According to LAK on r2SCAN geometries, an O atom (of a hydroxyl; neighbours In at 2.16 Å (which has 5 O), In at 2.22 Å (6 O); H at 0.980 Å; 0.98 Å from the defect) at interstitial H (charge +1; as a hydroxyl; nearest metals Zn at 2.5 Å, In at 2.6 Å, In at 2.7 Å, In at 2.9 Å and In at 3.2 Å) in amorphous In-Ga-Zn oxide (In:Ga:Zn = 2:1:1) (remark: such values missed their lab check; a learned potential made the glass) has a ¹⁷O quadrupole coupling constant (C_Q) of -5.73 MHz and an EFG asymmetry parameter η of 0.31. According to DFT (r2SCAN), an O atom (neighbours Ga at 1.85 Å (which has 4 O), Ga at 1.89 Å (4 O), Zn at 1.93 Å (4 O); 3.27 Å from the defect) at an O vacancy (charge +2; the missing O was bonded to 2 In and 1 Zn; nearest metals In at 2.2 Å, Ga at 2.4 Å, Zn at 2.7 Å, Ga at 3.0 Å and In at 3.0 Å) in amorphous InGaZnO4 (remark: such values missed their lab check; a learned potential made the glass) has a ¹⁷O quadrupole coupling constant (C_Q) of 5.42 MHz and an EFG asymmetry parameter η of 0.73. According to DFT (r2SCAN), an O atom (bonded to 3 In and 1 Zn; 3.54 Å from the defect) at interstitial H (charge -1; as a hydroxyl; nearest metals In at 2.4 Å, In at 2.5 Å, In at 2.6 Å, In at 2.7 Å and In at 2.9 Å) in amorphous indium gallium zinc oxide with an atomic ratio of In:Ga:Zn = 10:1:1 (remark: such values missed their lab check; a learned potential made the glass; the structure isn't a minimum in HSE06; it may ionize in a larger cell; metals trap two of the electrons, and in HSE06 such forms are almost never as stable as charge +1; includes a lasting rearrangement of the glass) has a ¹⁷O quadrupole coupling constant (C_Q) of -2.58 MHz and an EFG asymmetry parameter η of 0.60. According to DFT (r2SCAN), an O atom (bonded to 3 In; 3.98 Å from the defect) at interstitial H (charge -1; as a hydroxyl; nearest metals In at 2.7 Å, In at 2.8 Å, In at 2.8 Å, Ga at 2.9 Å and Zn at 3.3 Å) in amorphous indium gallium zinc oxide with an atomic ratio of In:Ga:Zn = 3:1:2 (remark: such values missed their lab check; a learned potential made the glass; it may ionize in a larger cell; metals trap two of the electrons, and in HSE06 such forms are almost never as stable as charge +1) has a ¹⁷O quadrupole coupling constant (C_Q) of 4.36 MHz and an EFG asymmetry parameter η of 0.14. At the LAK on r2SCAN geometries level, an O atom (bonded to 1 Ga and 2 Zn at 1.82 to 1.90 Å) in amorphous indium gallium zinc oxide with an atomic ratio of In:Ga:Zn = 1:2:1 (no defects, quench #1) (remark: such values missed their lab check; a learned potential made the glass) shows a ¹⁷O quadrupole coupling constant (C_Q) of 4.79 MHz. According to DFT (r2SCAN), an O atom (bonded to 3 In at 2.10 to 2.16 Å) in amorphous In-Ga oxide (In:Ga = 3:1) (defect-free, quenched sample 1) (remark: such values missed their lab check; a learned potential made the glass) has a ¹⁷O quadrupole coupling constant (C_Q) of 5.18 MHz and an EFG asymmetry parameter η of 0.43. According to DFT (r2SCAN), an O atom (bonded to 3 In and 1 Ga; 3.64 Å from the defect) at interstitial H (charge -1; as H on metal; nearest metals Ga at 1.7 Å, In at 2.0 Å, In at 2.7 Å, Ga at 3.0 Å and In at 3.6 Å) in amorphous indium-gallium oxide (1:1 In:Ga) (remark: such values missed their lab check; a learned potential made the glass; usually not the lowest form at this charge) has a ¹⁷O quadrupole coupling constant (C_Q) of -2.65 MHz and an EFG asymmetry parameter η of 0.76. According to HSE06 on r2SCAN geometries, an O atom (bonded to 1 In and 3 Zn; 2.61 Å from the defect) at an O vacancy holding two H (charge +2; as one H on metal and a hydroxyl; the missing O was bonded to 1 In and 3 Zn; nearest metals Zn at 1.9 Å, Zn at 2.2 Å, In at 2.3 Å, Zn at 2.8 Å and Zn at 3.1 Å) in amorphous indium-zinc oxide (1:5 In:Zn) (remark: such values missed their lab check; a learned potential made the glass; the sign means little, as η is near 1) has a ¹⁷O quadrupole coupling constant (C_Q) of 1.38 MHz. According to HSE06 on r2SCAN geometries, an O atom (bonded to 2 Ga and 1 Zn; 2.28 Å from the defect) at an O vacancy (charge +2; the missing O was bonded to 3 In and 1 Ga; nearest metals In at 2.2 Å, Ga at 2.2 Å, In at 2.4 Å, In at 2.7 Å and Zn at 3.0 Å) in amorphous indium gallium zinc oxide with an atomic ratio of In:Ga:Zn = 4:1:1 (remark: such values missed their lab check; a learned potential made the glass; includes a lasting rearrangement of the glass) has a ¹⁷O quadrupole coupling constant (C_Q) of 4.83 MHz. At the HSE06 on r2SCAN geometries level, an O atom (bonded to 1 In, 1 Ga and 1 Zn at 1.82 to 2.03 Å) in amorphous indium gallium zinc oxide with an atomic ratio of In:Ga:Zn = 1:3:6 (no defects, quench #4) (remark: such values missed their lab check; a learned potential made the glass) shows a ¹⁷O quadrupole coupling constant (C_Q) of 6.44 MHz. At the DFT (r2SCAN) level, an O atom (bonded to 2 In, 1 Ga and 1 Zn at 1.97 to 2.20 Å) in amorphous In-Ga-Zn oxide (In:Ga:Zn = 4:2:3) (defect-free, quenched sample 6) (remark: such values missed their lab check; a learned potential made the glass) shows a ¹⁷O quadrupole coupling constant (C_Q) of -2.33 MHz and an EFG asymmetry parameter η of 0.41. According to DFT (r2SCAN), an O atom (bonded to 3 In; 3.60 Å from the defect) at interstitial H (charge -1; as a hydroxyl; nearest metals In at 2.6 Å, In at 2.8 Å, In at 2.9 Å, Ga at 3.0 Å and In at 3.1 Å) in amorphous indium gallium zinc oxide with an atomic ratio of In:Ga:Zn = 2:2:1 (remark: such values missed their lab check; a learned potential made the glass; the structure isn't a minimum in HSE06; metals trap two of the electrons, and in HSE06 such forms are almost never as stable as charge +1; includes a lasting rearrangement of the glass) has a ¹⁷O quadrupole coupling constant (C_Q) of 5.01 MHz and an EFG asymmetry parameter η of 0.35. According to DFT (r2SCAN), an O atom (bonded to 2 Ga and 1 Zn; 2.99 Å from the defect) at interstitial H (charge +1; as a hydroxyl; nearest metals Zn at 2.3 Å, Ga at 2.4 Å, Ga at 2.7 Å, Zn at 2.9 Å and Zn at 3.1 Å) in amorphous indium gallium zinc oxide with an atomic ratio of In:Ga:Zn = 1:1:2 (remark: such values missed their lab check; a learned potential made the glass; includes a lasting rearrangement of the glass) has a ¹⁷O quadrupole coupling constant (C_Q) of 4.75 MHz and an EFG asymmetry parameter η of 0.06. According to DFT (r2SCAN), an O atom (bonded to 3 In; 3.40 Å from the defect) at an O vacancy holding one H (charge -1; as H on metal; the missing O was bonded to 3 In; nearest metals In at 1.9 Å, In at 2.0 Å, In at 2.4 Å, In at 2.7 Å and Zn at 4.0 Å) in amorphous indium-zinc oxide (5:1 In:Zn) (remark: such values missed their lab check; a learned potential made the glass; the structure isn't a minimum in HSE06; it may ionize in a larger cell; metals trap two of the electrons, and in HSE06 such forms are almost never as stable as charge +1) has a ¹⁷O quadrupole coupling constant (C_Q) of 6.18 MHz and an EFG asymmetry parameter η of 0.70. According to HSE06 on r2SCAN geometries, an O atom (bonded to 1 In, 2 Ga and 1 Zn; 2.65 Å from the defect) at an O vacancy holding two H (charge +2; as one H on metal and a hydroxyl; the missing O was bonded to 2 In, 1 Ga and 1 Zn; nearest metals Ga at 1.7 Å, In at 2.2 Å, Zn at 2.6 Å, In at 2.7 Å and Ga at 3.7 Å) in amorphous In-Ga-Zn oxide (In:Ga:Zn = 1:3:2) (remark: such values missed their lab check; a learned potential made the glass) has a ¹⁷O quadrupole coupling constant (C_Q) of -1.62 MHz. At the HSE06 on r2SCAN geometries level, an O atom (bonded to 3 In and 1 Zn; 2.79 Å from the defect) at interstitial H (charge -1; as H on metal; nearest metals Zn at 1.7 Å, Zn at 1.7 Å, Ga at 2.8 Å, Zn at 3.0 Å and In at 3.1 Å) in amorphous indium gallium zinc oxide with an atomic ratio of In:Ga:Zn = 5:1:6 (remark: such values missed their lab check; a learned potential made the glass; usually not the lowest form at this charge) shows a ¹⁷O quadrupole coupling constant (C_Q) of -1.19 MHz. At the HSE06 on r2SCAN geometries level, an O atom (bonded to 3 In and 1 Zn; 2.90 Å from the defect) at an O vacancy holding one H (charge -1; as H on metal; the missing O was bonded to 2 In and 2 Zn; nearest metals Ga at 1.6 Å, In at 1.6 Å, Zn at 2.1 Å, Ga at 3.2 Å and Zn at 3.4 Å) in amorphous indium gallium zinc oxide with an atomic ratio of In:Ga:Zn = 3:1:1 (remark: such values missed their lab check; a learned potential made the glass; it may ionize in a larger cell; metals trap two of the electrons, and in HSE06 such forms are almost never as stable as charge +1) shows a ¹⁷O quadrupole coupling constant (C_Q) of -2.52 MHz. According to LAK on r2SCAN geometries, an O atom (bonded to 1 Ga and 3 Zn; 3.74 Å from the defect) at interstitial H (charge +1; as a hydroxyl; nearest metals Zn at 2.3 Å, Zn at 2.5 Å, Zn at 2.5 Å, In at 2.6 Å and Ga at 2.7 Å) in amorphous In-Ga-Zn oxide (In:Ga:Zn = 1:1:4) (remark: such values missed their lab check; a learned potential made the glass) has a ¹⁷O quadrupole coupling constant (C_Q) of 2.11 MHz. According to HSE06 on r2SCAN geometries, an O atom (bonded to 2 In and 1 Ga; 3.34 Å from the defect) at interstitial H (charge -1; as a hydroxyl; nearest metals Zn at 2.3 Å, Ga at 2.5 Å, In at 2.7 Å, In at 2.7 Å and In at 2.7 Å) in amorphous In-Ga-Zn oxide (In:Ga:Zn = 3:2:1) (remark: such values missed their lab check; a learned potential made the glass; it may ionize in a larger cell; metals trap two of the electrons, and in HSE06 such forms are almost never as stable as charge +1; includes a lasting rearrangement of the glass) has a ¹⁷O quadrupole coupling constant (C_Q) of 5.62 MHz. According to HSE06 on r2SCAN geometries, an O atom (bonded to 3 Ga at 1.81 to 1.94 Å) (the higher in coupling of 2 such) in amorphous Ga2O3 (defect-free, quenched sample 1) (remark: such values missed their lab check; a learned potential made the glass) has a ¹⁷O quadrupole coupling constant (C_Q) of 5.97 MHz. According to LAK on r2SCAN geometries, an O atom (bonded to 1 Ga and 3 Zn; 3.21 Å from the defect) at interstitial H (charge +1; as a hydroxyl; nearest metals Zn at 2.3 Å, Ga at 2.4 Å, Ga at 2.8 Å, Zn at 3.0 Å and Zn at 3.1 Å) in amorphous gallium-zinc oxide (1:2 Ga:Zn) (remark: such values missed their lab check; a learned potential made the glass; includes a lasting rearrangement of the glass; the sign means little, as η is near 1) has a ¹⁷O quadrupole coupling constant (C_Q) of -3.05 MHz. At the DFT (r2SCAN) level, an O atom (bonded to 4 Zn; 2.91 Å from the defect) at an O vacancy holding one H (charge +1; as H on metal; the missing O was bonded to 4 Zn; nearest metals Zn at 1.8 Å, Zn at 1.9 Å, Zn at 1.9 Å, Zn at 2.7 Å and Ga at 3.8 Å) in amorphous gallium-zinc oxide (1:5 Ga:Zn) (remark: such values missed their lab check; a learned potential made the glass) shows a ¹⁷O quadrupole coupling constant (C_Q) of -1.98 MHz and an EFG asymmetry parameter η of 0.82.